PBEsol on r²SCAN+rVV10 geometries predicts that perovskite CaZrO3 ((001) film at 0% biaxial strain, space group Pnma, pseudocubic axes a ≤ b) (remark: not checked against measurements) has a mean Born effective charge of O along a of -2.77 e, a mean Born effective charge of O along b of -2.69 e and a mean Born effective charge of O along c of -2.77 e.
HSE06 hybrid DFT predicts that O-site vacancy in 2:1 Ga:Zn amorphous oxide (cation atomic ratio) (mean over 10 sites with 3 Ga around the O site, Fermi level at the conduction band minimum, against ½O2) (remark: a learned potential made the glass; not checked against measurements) has a formation energy (charge 0) of 4.00 eV.
r2SCAN meta-GGA gives Al_B at the (111) intrinsic stacking fault in BN (space group F-43m, No. 216) (q = 0) (remark: not checked against measurements) a segregation energy (on the site nearest the fault plane, negative if bound) of -0.324 eV and a change in the fault energy per 1% of sites (estimated for a dilute random solution) of -11.5 mJ/m².
CCSD(T)//ωB97X-D3(BJ) gives the addition MoO2Cl2(g) + H2(g) → MoH(O)(OH)Cl2(g) (remark: not checked against measurements) a reaction enthalpy at 298 K of 76.3 kJ/mol.
r²SCAN ΔSCF on r²SCAN+rVV10 geometries gives a C atom (bonded to 2 O and C, and to Mo of the surface) of intact adsorbed EtCOOH on clean Mo(110) (coverage = 0.89/nm2) (remark: not checked against measurements) a core-level C 1s binding-energy shift (relative to C bonded to 2 O and C in gaseous EtCOOH, after adding the adsorbate-free surface's work function) of -3.81 eV, an initial-state part of the C 1s shift (relative to C bonded to 2 O and C in gaseous EtCOOH, after adding the adsorbate-free surface's work function) of 0.11 eV and a final-state (screening) part of the C 1s shift (relative to C bonded to 2 O and C in gaseous EtCOOH, after adding the adsorbate-free surface's work function) of -3.92 eV.
rev-vdW-DF2 predicts that Ge_Ru in the outermost atomic layer of Ru(10-10) (remark: this method missed its lab check on pure metals) has a substitution energy (Ge taken from solid Ge, Ru returned to solid Ru) of -1.78 eV and a segregation energy (from the like site 4.6 Å deep, negative if this site is favored) of -2.11 eV.
r2SCAN meta-GGA predicts that an O atom (neighbours Zn at 1.86 Å (which has 3 O), Ga at 1.88 Å (3 O), Zn at 1.93 Å (4 O); 2.49 Å from the defect) at an O vacancy (charge +1; the missing O was bonded to 1 Ga and 2 Zn; nearest metals Ga at 1.6 Å, Zn at 2.0 Å, Zn at 2.4 Å, Ga at 2.7 Å and Ga at 2.7 Å) in a-InGaZnO4 obtained at a quenching rate of 270 K ps⁻¹ (remark: a learned potential made the glass; this form is never the stable one in HSE06) has a net s spin on the atom (in its PAW sphere) of 0.009 electrons and a net p spin on the atom (in its PAW sphere) of 0.061 electrons.
r²SCAN-D4//ωB97X-D3(BJ) predicts that the gas-phase dissociative ionization e⁻ + SnCpMe3 → SnCpMe2 + CH3⁺ + 2 e⁻ (remark: not checked against measurements) has a thermochemical threshold energy at 0 K of 12.73 eV.
PBE0-D3(BJ)//ωB97X-D3(BJ) gives the gas-phase dissociative electron attachment e⁻ + BMe2(NH2) → BMe2 + NH2⁻ (remark: not checked against measurements) a thermochemical threshold energy at 0 K of 5.13 eV.
r²SCAN+rVV10 gives the reaction O-H* + TiCl4 → O-TiCl3* + HCl (first ligand exchange) on a-Ta2O5 with 4.7 OH/nm² (A = 1.27 nm² per surface cell) (remark: one patch of a glass that a learned potential made) a Bader charge of the reacting O atom at the transition state of -1.19 e, a Bader charge of the reacting H atom at the transition state of 0.57 e, a Bader charge of the reacting Ti atom at the transition state of 2.11 e and a Bader charge of the reacting Cl atom at the transition state of -0.69 e.
HISS + one-dimensional multiphonon theory with HSE06 coupling gives Si on Al's site in wurtzite AlN (space group P63mc) (net spin 1 μB at charge 0 and 0 μB at charge -1) (remark: one charge is never the lowest (negative U); such values missed their lab check badly, and real capture can be far faster) a direct multiphonon capture cross-section at 300 K (electron capture at charge 0) of 6.8e-17 cm².
rev-vdW-DF2//r²SCAN+rVV10 predicts that Me2NNH2 adsorbed on hydroxylated α-Al2O3(0001), with 15.3 bridging OH per nm² (coverage 0.73 per nm², intact) (remark: not checked against measurements) has an adsorption energy (negative if bound) of -0.84 eV.
r²SCAN + a Boltzmann size-effect model predicts that β-LiAl (space group Fd-3m, No. 227) ((001) surface orientation, [110] transport direction, no grain boundaries, purely diffuse surface scattering) (remark: not checked against measurements; its bulk resistivity comes from a calculation that missed its lab check) has a square-wire resistivity at 295 K (5 nm wide) of 120 μΩ cm, a square-wire resistivity at 295 K (10 nm wide) of 80.9 μΩ cm and a square-wire resistivity at 295 K (20 nm wide) of 60.0 μΩ cm.
CCSD(T)//ωB97X-D3(BJ) gives the gas-phase dissociative electron attachment e⁻ + PdF3 → PdF2 + F⁻ (remark: not checked against measurements; a ground state's spin is unsure) a thermochemical threshold energy at 0 K of -1.46 eV.
ωB97M-V//ωB97X-D3(BJ) predicts that the gas-phase O-loss channel [MoO2Cl]⁺ → [MoOCl]⁺ + O (remark: not checked against measurements; unsure, as CCSD(T) disagrees) has a dissociation energy at 0 K of 4.87 eV.
PBEsol on r²SCAN geometries predicts that interstitially incorporated Cu in amorphous GeS2 (averaged over cells with only the lowest-energy site of each counted) (remark: not checked against measurements; a learned potential made the glass; the guest binds to a flaw of the glass in some cells; a charge between them is left out, as it didn't stay on the guest) has a transition level above valence band (+1/-1) of 0.62 eV.
r²SCAN-D4/SMD//B3LYP-D4 predicts that the aqueous cleavage of the Sn-O bond of Sn(OH)3-OSi(OH)3 (a cluster model of a silicate of Sn) by acid hydrolysis with H3O⁺ (3 additional explicit water molecules, 1 M etchant, hydrolysis) (remark: this method missed its lab check; the change with temperature is unreliable; the metal has fewer neighbors than in many solids, so may react far more easily than its film; the metal may hold too few waters; ωB97M-V's barriers on metals are below measured ones; forms with a further bridge, which can be much lower, were left out) has a log10 of the Eyring rate per bond in s⁻¹ (80 °C, 1 mol/L of etchant) of 6.1 and a log10 of the Eyring rate per bond in s⁻¹ (160 °C, 1 mol/L of etchant) of 7.3.
RPBE gives a single O adatom on Ni(111) a distance to the nearest Ni atom (at the easiest hop's saddle) of 1.80 Å, a height above the clean surface's outermost atom (at the easiest hop's saddle) of 1.26 Å, a Bader charge (at the easiest hop's saddle) of -0.86 e and a magnitude of its Hirshfeld spin moment (at the easiest hop's saddle) of 0.21 μB.
r²SCAN+rVV10 predicts that Mo_5 cluster on α-cristobalite SiO2(101) functionalized with F at 4.9 per nm² (lowest-energy 3D or upright configuration) has a shortest Mo-Mo distance within the cluster of 2.20 Å, a shortest distance to a surface F atom of 2.18 Å, a net Bader charge on the cluster of 1.00 e, a net Hirshfeld spin moment on the cluster of 0.1 μB and an adhesion energy against the free cluster frozen in this shape (positive if bound) of 2.59 eV.
r²SCAN+rVV10 + SOC predicts that adjacent Se vacancies in the same plane of free-standing monolayer 1T-HfSe2 (remark: a shallow level, mostly set by the cell's size; depends on the cell's size; an unsure charge correction; such values missed their lab check) has a transition level above valence band (+2/+1) of 0.31 eV, a transition level below conduction band (+2/+1) of 0.47 eV and a transition level relative to the vacuum level (+2/+1) of -5.41 eV.
r²SCAN+rVV10//rev-vdW-DF2 gives SiF2I(ads) on the mixed Ni–Si termination of NiSi(010) (unit cell edges b < a < c) (remark: the same calculation in rev-vdW-DF2 missed its lab check) a formation energy (against HF(g), SiH4(g), HI(g) and H2(g)) of -4.61 eV.
RPBE gives Ir/Ir(111), single adatom at a B-type step with alternating Ir and Ge edge atoms (remark: the adatom is metastable, as it's lower once it enters or rearranges the surface; the added element's arrangement is assumed) an energy at the step's foot relative to the terrace of -0.910 eV.
scalar-relativistic PBE0 gives an isolated pair of neutral Se and Xe atoms (lowest electronic state found, classical scattering by the repulsive part of the potential, by centre-of-mass energy) (remark: not checked against measurements) a momentum-transfer cross section (at 100 eV) of 5.34 Å², a momentum-transfer cross section (at 300 eV) of 3.28 Å², a momentum-transfer cross section (at 1000 eV) of 1.79 Å² and a momentum-transfer cross section (at 3000 eV) of 0.931 Å².
B2GP-PLYP-D3(BJ)//ωB97X-D3(BJ) gives the gas-phase dissociative ionization e⁻ + SiF2(OtBu) → SiF2⁺ + OtBu + 2 e⁻ (remark: not checked against measurements) a thermochemical threshold energy at 0 K of 13.68 eV.
ωB97M-V//ωB97X-D3(BJ) gives the gas-phase oxidative addition CoCl2 + SiH4 → CoH(SiH3)Cl2 (remark: this method missed its lab check on activation energies; a lower saddle may exist; part of the path wasn't followed, so the barrier may be higher) a transition-state enthalpy at 298 K (relative to the separated reactants, sextet path) of 418.5 kJ/mol.
r²SCAN + T-matrix and Boltzmann transport predicts that V on Hf's site in monoclinic HfO2 (space group P21/c) (charge +1, no free-carrier scattering, 1e20 defects/cm³, averaged over directions) (remark: this method missed its lab check on dopants that give free carriers; the defect's scattering is probably a little low; the host's anharmonic force constants fit less well than usual) has a reduction of the lattice thermal conductivity at 300 K of 17 % and an added thermal resistivity at 300 K of 16 m K/kW.
r²SCAN + T-matrix and Boltzmann transport predicts that interstitial C in diamond cubic Si (space group Fd-3m) (neutral) (remark: this method missed its lab check; rough, as it's largely extrapolated to long waves; rough, as its electronic state depends on the k-points; rough, as an atom is too loosely held to be harmonic) has a lattice thermal conductivity at 300 K (1e21 defects/cm³) of 23.0 W/(m K).
DD-RSH-CAM predicts that the Sb_{Ga} defect in GaAs has an emission width at 300 K (hole capture at charge +1) of 0.29 eV.
ωB97M-V/C-PCM//B3LYP-D4 gives the scission by HF(aq) with CH3COOH(aq) of the Si–N bond in the SiF3-N(SiH3)2 cluster model of SiN_x (extra explicit H2O: 3, etchant: 1 mol/L, preassociated, mechanism: associative, path: alternative to lowest found) (remark: this method missed its lab check; ωB97M-V's Si-N barriers are far below those from measured etch rates) a Gibbs energy barrier at 25 °C (largest rise from the reactants or any minimum reached first) of 40.1 kJ/mol.
PBE0-D3(BJ) predicts that gaseous [InCl2(OAc)]2 has a distance between the two central atoms of 3.929 Å.
r²SCAN+rVV10 gives a freestanding (112)-oriented tetragonal ZrO2 (P42/nmc) thin film with a thickness of 8 cation layers (1 O replaced with 1 NH per face per 37 Å² surface unit cell, indices based on a 3.6 × 3.6 × 5.2 Å unit cell) (remark: not checked against measurements; it may have no barrier to the lower form; only metastable) a change from the bulk in the spacing between cation layers 1 and 2 (counted from the surface, mean of both faces) of -14.4 %, a change from the bulk in the spacing between cation layers 2 and 3 (counted from the surface, mean of both faces) of 7.6 %, a change from the bulk in the spacing between cation layers 3 and 4 (counted from the surface, mean of both faces) of -1.9 % and a change from the bulk in the spacing between cation layers 4 and 5 (counted from the surface, mean of both faces) of 0.4 %.
r²SCAN+rVV10//rev-vdW-DF2 predicts that adsorbed BBB on Al/Rh-terminated RhAl(110) (remark: the same calculation in rev-vdW-DF2 missed its lab check) has a formation energy (against BH3(g) and H2(g)) of -1.75 eV.